Relaxed structures from a DFT study of a recoiling S atom in WS2; 2H polytype, bonded to 3 W, 150-atom cell at 0 K, at r2SCAN+rVV10's lattice, 60° from pointing at a bonded neighbour, on a line that passes 1.4 Å from the S atom 2.8 Å ahead

They can include metastable forms, forms that only their symmetry keeps from distorting, and reference structures, such as a clean host or a free molecule. Many lattices were held, and may come from another functional. Learned potentials proposed many of the starting structures, and made any amorphous part.

A supercell after a recoil (100 S and 50 W atoms), relaxed in r2SCAN:
150
Lattice="6.3462 5.4959 -12.4532 1.5865 8.2439 12.4532 15.8654 0 0" pbc="T T T"
S 20.632 6.399 -10.963
S 14.34 6.399 -10.946
S 17.485 6.387 -10.917
W 7.895 4.594 -9.621
W 11.205 4.592 -9.596
W 9.552 7.3 -9.461
W 14.319 4.547 -9.411
W 20.651 4.547 -9.424
W 17.486 4.554 -9.36
W 12.725 7.309 -9.41
W 15.903 7.301 -9.357
W 19.074 7.301 -9.366
W 22.248 7.311 -9.431
S 6.435 3.662 -7.936
S 12.67 3.651 -7.919
S 7.974 6.327 -7.941
S 11.121 6.331 -7.923
S 15.881 3.643 -7.812
S 19.096 3.647 -7.815
S 14.291 6.371 -7.832
S 17.493 6.384 -7.795
S 20.689 6.372 -7.846
S 9.427 3.708 -6.423
S 17.512 4.548 -4.679
S 15.92 7.285 -4.676
S 11.117 10.006 -4.657
S 14.322 10.035 -4.672
S 17.528 10.034 -4.659
S 14.302 4.537 -4.644
S 4.874 4.611 -4.596
S 9.474 7.257 -4.571
S 12.703 7.274 -4.639
S 19.186 7.284 -4.635
S 7.934 9.943 -4.636
S 20.718 9.963 -4.636
S 11.174 4.564 -4.515
S 7.897 4.65 -4.462
W 3.225 3.645 -3.103
W 15.919 3.63 -3.115
W 14.33 6.378 -3.099
W 17.519 6.374 -3.116
W 9.532 9.105 -3.062
W 12.733 9.118 -3.106
W 15.921 9.117 -3.119
W 19.114 9.105 -3.087
W 9.56 3.64 -2.98
W 12.755 3.626 -3.025
W 6.373 3.656 -2.982
W 4.871 6.416 -3.009
W 11.143 6.387 -3.016
W 6.387 9.041 -3.026
W 7.909 6.426 -2.931
S 3.203 1.797 -1.561
S 15.924 1.791 -1.566
S 17.498 4.549 -1.557
S 15.93 7.292 -1.557
S 11.151 10.047 -1.551
S 14.331 10.03 -1.559
S 6.363 1.776 -1.482
S 12.772 1.775 -1.493
S 4.758 4.573 -1.477
S 14.365 4.555 -1.522
S 12.766 7.31 -1.519
S 19.084 7.279 -1.517
S 7.949 10.048 -1.522
S 17.502 10.02 -1.545
S 20.689 10.032 -1.517
S 9.57 1.774 -1.447
S 7.97 4.569 -1.404
S 11.175 4.552 -1.447
S 6.359 7.317 -1.386
S 9.557 7.305 -1.448
S 11.145 11.877 1.318
S 1.599 0.981 1.379
S 4.821 0.974 1.398
S 9.493 9.068 1.404
S 12.789 9.068 1.402
S 7.874 11.852 1.385
S 14.399 11.858 1.4
S 9.558 3.637 1.545
S 12.727 3.638 1.537
S 3.211 3.685 1.506
S 6.389 3.667 1.526
S 15.895 3.673 1.509
S 4.787 6.39 1.548
S 7.946 6.364 1.529
S 11.143 6.356 1.511
S 14.337 6.367 1.519
S 17.498 6.392 1.54
S 6.341 9.108 1.514
S 15.939 9.109 1.508
S 19.072 9.12 1.542
S 17.513 11.871 1.519
S 20.627 11.868 1.515
W 11.14 9.972 2.861
W 9.547 7.299 3.047
W 12.738 7.299 3.045
W 14.313 10.048 3.001
W 7.966 10.051 3
W 4.795 4.555 3.095
W 7.97 4.553 3.103
W 11.144 4.551 3.098
W 14.316 4.553 3.092
W 17.485 4.555 3.086
W 6.379 7.298 3.098
W 15.903 7.297 3.091
W 19.072 7.3 3.114
W 17.489 10.048 3.09
W 20.655 10.049 3.091
S 11.126 11.89 4.171
S 9.593 9.176 4.535
S 12.689 9.174 4.536
S 3.204 3.59 4.62
S 6.376 3.615 4.646
S 15.907 3.608 4.633
S 7.985 6.4 4.649
S 11.144 6.412 4.624
S 14.302 6.396 4.643
S 6.417 9.158 4.625
S 15.864 9.152 4.622
S 9.557 3.636 4.664
S 12.734 3.634 4.659
S 4.8 6.38 4.669
S 17.479 6.377 4.664
S 19.072 9.141 4.665
S 3.208 7.274 7.762
S 6.397 7.299 7.783
S 9.574 7.314 7.819
S 12.741 7.298 7.817
S 15.899 7.283 7.777
S 17.487 10.041 7.772
S 4.826 10.057 7.779
S 14.296 10.051 7.837
S 11.153 10.013 7.94
S 8.008 10.086 7.859
W 1.619 6.356 9.329
W 4.797 6.368 9.328
W 7.978 6.369 9.346
W 3.22 9.121 9.319
W 15.912 9.117 9.348
W 11.16 6.364 9.365
W 14.335 6.354 9.351
W 6.392 9.129 9.357
W 9.56 9.115 9.433
W 12.749 9.104 9.431
S 12.754 7.247 10.939
S 3.209 7.289 10.875
S 6.379 7.281 10.893
S 9.56 7.252 10.935
S 15.92 7.28 10.894
